First-principles data

Crystal & Symmetry & Case & Method & Remark & Result \\
\hline
Nd2MgGe2 & P4/mbm, No. 127 & - & DFT-r2SCAN & - & heat of formation -0.9 eV per atom \\
ScHf2N3 & P-3m1, No. 164 & - & DFT-r2SCAN & - & net magnetization 0.0 μB/atom \\
ilmenite-type TlSbO3 & R-3 & - & r²SCAN+rVV10 & - & bulk modulus 43 GPa \\
As2SeS2 & P21/c, No. 14 & - & DFT-r2SCAN & - & optical dielectric constant calculated with r2SCAN 8.29 \\
CuAl5 & P4/mmm & - & DFT-r2SCAN & - & bulk modulus 103 GPa \\
Nd2Mn3Sb4S12 & P-1, No. 2 & - & DFT-r2SCAN & - & volumetric mass density 4.68 g/cm3; energy above the convex hull of competing phases 10 meV per atom \\
BaTh3As4 & R-3m, No. 166 & (01-15) slab & r²SCAN+rVV10 & - & work function 2.7 eV \\
Al2Te4O11 & P21/c & (111) surface & DFT-r2SCAN & perhaps lowered by a distortion & specific surface energy 0.6 J/m² \\
Li2SnS3 & C2/c, No. 15 & - & AMSET without the carriers' screening of phonons (r²SCAN's bands fitted to HSE06's, with spin-orbit coupling) & - & μ_e (AMSET, 900 K) 2 cm²/Vs; n-type PF_max at 900 K calculated with AMSET 3.4 μW/(cm K²); n-type Seebeck coefficient S (10¹⁹ cm⁻³, 900 K, AMSET) -476 uV/K; maximum figure of merit zT under electron doping at 900 K using an assumed lattice thermal conductivity 0.27; AMSET electron mobility along the second-best axis at 900 K 2 cm²/Vs; electron POP scattering rate at 900 K (undoped crystal) 603.1 per ps \\
NdVO4 & I41/amd & temperature: 300 & DFT-HSE06 & - & lattice thermal cond. κ_latt ∥ c (T = 300 K, HSE06, Boltzmann eq.) 10.13 W/(m K) \\
pyrite-type CdSe2 & - & - & AMSET without the carriers' screening of phonons (r²SCAN's bands fitted to HSE06's, with spin-orbit coupling) & - & fraction of electron scattering due to polar phonons in the pure crystal at 300 K 96 %; thermoelectric power factor (PF) anisotropy ratio, best/worst axis, with electron doping optimised for the best axis (AMSET, T = 300 K) 1.0; maximum n-type power factor along the best axis at 300 K (AMSET) 13.2 μW/(cm K²); AMSET n-type conductivity at 300 K for n = 10¹⁹ cm⁻³ 52 S/cm; AMSET-calculated mobility at 300 K for an electron concentration of 10¹⁹ cm⁻³ 32 cm²/Vs \\
ZrTaOs & P4/nmm, No. 129 & - & DFT-r2SCAN & - & volumetric mass density 14.30 g/cm3; energy above the convex hull of competing phases 72 meV per atom; cohesive energy E_c 7.65 eV per atom; density of states at the Fermi level 0.40 per eV per atom \\